Calculated properties

r2SCAN+SOC gives Ba2Pt3CuSn4 (space group P-4m2) a density of states within about 0.2 eV of the Fermi level of 0.473 states/eV per atom.
DFT-HSE06 gives MgPtSn (space group F-43m, no. 216) a density of states within about 0.2 eV of the Fermi level of 0.366 states/eV per atom, a mean Fermi velocity of 11.37 10⁵ m/s, a shear modulus (Hill average) of 34.52 GPa, a Young's modulus (Hill average) of 93.03 GPa, an elastic constant C11 of 145.9 GPa and an elastic constant C12 of 79.39 GPa.
LAK gives Zr3NbAl2C2 (space group P3m1, no. 156) (fixed Zr3NbIn2C2 cell) a density of states within about 0.2 eV of the Fermi level of 0.365 states/eV per atom.
SOGGA11 predicts that MnCoBi3 (space group Cmmm, no. 65) ([001], [010] shear strain component = +3.6%) has a density of states within about 0.2 eV of the Fermi level of 0.653 states/eV per atom, a spin polarisation near the Fermi level of -12.05 % and a largest spin moment on one atom of 3.665 μB.
vdW-DF2 gives Pt2Pb3 (space group P-3m1, no. 164) a density of states within about 0.2 eV of the Fermi level of 0.575 states/eV per atom, an elastic constant C11 of 53.30 GPa, an elastic constant C12 of 41.94 GPa, an elastic constant C13 of 45.15 GPa, an elastic constant C33 of 38.44 GPa and an elastic constant C44 of 14.06 GPa.
SCAN+rVV10 gives Co6InSb (space group P4/mmm, no. 123) a density of states within about 0.2 eV of the Fermi level of 0.807 states/eV per atom, a spin polarisation near the Fermi level of -56.30 % and a largest spin moment on one atom of 1.792 μB.
HSEsol predicts that Gd3Sn7 (space group Cmmm, no. 65) has a density of states within about 0.2 eV of the Fermi level of 0.319 states/eV per atom, a spin polarisation near the Fermi level of -3.17 % and a largest spin moment on one atom of 7.138 μB.
MS1 predicts that Pt5CuP (space group P4/mmm) has a density of states within about 0.2 eV of the Fermi level of 0.757 states/eV per atom.
MS-B86bl predicts that Ir3GaGe2 (space group P6/mmm, no. 191) has a density of states within about 0.2 eV of the Fermi level of 0.456 states/eV per atom.
LAK gives Pd3Ir (space group P63/mmc, no. 194) a density of states within about 0.2 eV of the Fermi level of 1.712 states/eV per atom.
OFR2 gives Ti3MoSi4 (space group Pm, no. 6) (biaxial ε∥ = -4.5%, (001) plane) a density of states within about 0.2 eV of the Fermi level of 0.579 states/eV per atom.
rSCAN gives Ti5Si (space group R32, no. 155) (external pressure of 7.5 GPa) a density of states within about 0.2 eV of the Fermi level of 0.788 states/eV per atom.
DFT-PBEsol predicts that RaSr2PdO5 (space group Immm, no. 71) (ε = +1.6% along [010], all other strain components zero) has a density of states within about 0.2 eV of the Fermi level of 0.422 states/eV per atom, an energy relative to the unstrained cell of 2.038 meV/atom and a uniaxial stress, positive in tension of 2.919 GPa.
DFT-r2SCAN predicts that Y6NiGe2 (space group P-62m) has a density of states within about 0.2 eV of the Fermi level of 1.327 states/eV per atom.
DFT-PBEsol predicts that In2B3P4Sb (space group Cm, no. 8) has a density of states within about 0.2 eV of the Fermi level of 0.087 states/eV per atom.
rev-vdW-DF2 predicts that Zr3Te2 (space group I4/mmm) (+3% biaxial strain in the (001) plane, other dimensions held) has a density of states within about 0.2 eV of the Fermi level of 0.617 states/eV per atom, an energy relative to the unstrained cell of 26.77 meV/atom and a mean in-plane stress, positive in tension of 5.511 GPa.
BLYP gives Ti5Cu4Al (space group P4/mmm, no. 123) (fixed Ti5Ru4Al cell) a density of states within about 0.2 eV of the Fermi level of 0.938 states/eV per atom, a spin polarisation near the Fermi level of -14.03 % and a largest spin moment on one atom of 0.632 μB.
DFT-HSE06 gives Pu2Ir (space group P-62m, no. 189) a density of states within about 0.2 eV of the Fermi level of 0.540 states/eV per atom, a spin polarisation near the Fermi level of 38.47 % and a largest spin moment on one atom of 5.048 μB.
rVV10 predicts that V3Te4Se2 (space group P3m1, no. 156) has a density of states within about 0.2 eV of the Fermi level of 0.377 states/eV per atom, a spin polarisation near the Fermi level of 8.48 % and a largest spin moment on one atom of 1.127 μB.
vdW-DF-cx gives Mn6FeGaN2 (space group Fm-3m, no. 225) a density of states within about 0.2 eV of the Fermi level of 0.887 states/eV per atom, a spin polarisation near the Fermi level of -12.06 % and a largest spin moment on one atom of 2.445 μB.
DFT-r2SCAN gives D022 VAl3 (ε_biax = +2% in the (110) plane, all other strains zero) a density of states within about 0.2 eV of the Fermi level of 0.221 states/eV per atom, a mean Fermi velocity of 2.023 10⁵ m/s, an energy relative to the unstrained cell of 12.02 meV/atom and a mean in-plane stress, positive in tension of 6.440 GPa.
DFT-r2SCAN predicts that Ti4PtAl5 (space group P4/mmm, no. 123) has a density of states within about 0.2 eV of the Fermi level of 0.655 states/eV per atom.
DFT (LDA) predicts that RuPd3 (space group Pm-3m, no. 221) has a density of states within about 0.2 eV of the Fermi level of 1.490 states/eV per atom, a shear modulus (Hill average) of 104.1 GPa, a Young's modulus (Hill average) of 275.3 GPa, an elastic constant C11 of 346.2 GPa, an elastic constant C12 of 215.3 GPa and an elastic constant C44 of 142.0 GPa.
OFR2 predicts that AsCu3 (space group Pm-3m, no. 221) has a density of states within about 0.2 eV of the Fermi level of 0.291 states/eV per atom.
DFT-PBEsol gives Pr5P4S (space group Immm) a density of states within about 0.2 eV of the Fermi level of 3.902 states/eV per atom, a spin polarisation near the Fermi level of 94.58 % and a largest spin moment on one atom of 1.958 μB.
DFT (LDA) gives MgMn2Rh3 (space group P4/mmm, no. 123) a density of states within about 0.2 eV of the Fermi level of 0.875 states/eV per atom, a spin polarisation near the Fermi level of 71.19 % and a largest spin moment on one atom of 3.169 μB.
DFT-PBEsol gives PtAl4Si (space group P4/mmm) a density of states within about 0.2 eV of the Fermi level of 0.271 states/eV per atom.
r2SCAN+SOC gives Au4Ge (space group I4/m, no. 87) (fixed Au4Sn cell) a density of states within about 0.2 eV of the Fermi level of 0.349 states/eV per atom.
r2SCAN+SOC gives CaLaSe2 (space group P4/mmm, no. 123) a density of states within about 0.2 eV of the Fermi level of 0.348 states/eV per atom and a mean Fermi velocity of 6.993 10⁵ m/s.
OFR2 gives LuAu2 (space group P6/mmm, no. 191) (ε = +3.6% along [0001], all other strain components zero) a density of states within about 0.2 eV of the Fermi level of 0.574 states/eV per atom, a mean Fermi velocity of 6.052 10⁵ m/s and a uniaxial stress, positive in tension of 3.985 GPa.
N12 gives MgCeRu2P2 (space group P-3m1, no. 164) a density of states within about 0.2 eV of the Fermi level of 1.024 states/eV per atom.
DFT-PBEsol predicts that Ti2Ta3V3 (space group Immm, no. 71) (fixed Ti2Ta3Nb3 cell) has a density of states within about 0.2 eV of the Fermi level of 1.704 states/eV per atom.